{"formula": "an O vacancy near the interface of amorphous HfO2 on monolayer MoS2", "case": "2.1 Å into the amorphous HfO2 from interface 1, total charge +2, reaction: H in the O vacancy + H on a nearby anion → the vacancy + H2", "xc": "r2SCAN+rVV10", "remark": "one path at one site in one model; only H's modes are counted; not checked against measurements", "ΔZPE of the forward barrier for H [eV]": -0.127, "zero-point vibrational energy (ZPVE) correction to the forward barrier height, deuterium case [eV]": -0.090, "ΔZPE‡_rev (H) [eV]": -0.086, "ΔE_ZPE,rev (D) [eV]": -0.061, "ΔE_ZPE (reaction, H) [eV]": -0.042, "ΔE_ZPE (reaction, D) [eV]": -0.029}
{"formula": "pristine Si-O bond near the interface of HfO2/SiO2 on Si-lattice-strained Si0.75Ge0.25(001)", "case": "1.7 Å into the amorphous SiO2 from interface 1, the upper (001) face of Si0.75Ge0.25 against SiO2, total charge 0, reaction: among the atoms of Si-O + H2O, a step that breaks Hf-O and O-H and forms O-H and Si-O", "xc": "r²SCAN", "remark": "one path at one site in one model; a more direct path may be much lower; an end point may not be fully relaxed; only H's modes are counted, with one too many at the saddle; not checked against measurements", "ΔZPE of the forward barrier for H [eV]": -0.074, "zero-point vibrational energy (ZPVE) correction to the forward barrier height, deuterium case [eV]": -0.052, "ΔZPE‡_rev (H) [eV]": -0.051, "ΔE_ZPE,rev (D) [eV]": -0.036, "ΔE_ZPE (reaction, H) [eV]": -0.022, "ΔE_ZPE (reaction, D) [eV]": -0.016}
{"formula": "normal Hf-O bond at the orthorhombic Hf0.5Zr0.5O2(100)/amorphous Al2O3 interface", "case": "0.0 Å into the amorphous Al2O3 from interface 1, total charge 0, reaction: among the atoms of Hf-O + H2O, a step that breaks Al-O, Al-O, Al-O and O-H and forms Zr-O, Hf-O, Al-O, Al-O, Al-O and O-H", "xc": "r²SCAN", "remark": "one path at one site in one model; a more direct path may be much lower; only H's modes are counted, with one too many at the saddle; not checked against measurements", "ΔZPE of the forward barrier for H [eV]": -0.019, "zero-point vibrational energy (ZPVE) correction to the forward barrier height, deuterium case [eV]": -0.014, "ΔZPE‡_rev (H) [eV]": -0.005, "ΔE_ZPE,rev (D) [eV]": -0.004, "ΔE_ZPE (reaction, H) [eV]": -0.014, "ΔE_ZPE (reaction, D) [eV]": -0.010}
{"formula": "near-interface Si dangling bond with three Si back-bonds at HfO2/Si(001)", "case": "0.6 Å into the Si from interface 1, the upper (001) face of Si against HfO2, total charge 0, reaction: Si-H + NH3 → Si-NH2 + H2", "xc": "r²SCAN", "remark": "one path at one site in one model; the bonds that change differ from those named; only H's modes are counted, with one too many at the saddle; not checked against measurements", "ΔZPE of the forward barrier for H [eV]": -0.079, "zero-point vibrational energy (ZPVE) correction to the forward barrier height, deuterium case [eV]": -0.056, "ΔZPE‡_rev (H) [eV]": 0.071, "ΔE_ZPE,rev (D) [eV]": 0.050, "ΔE_ZPE (reaction, H) [eV]": -0.150, "ΔE_ZPE (reaction, D) [eV]": -0.106}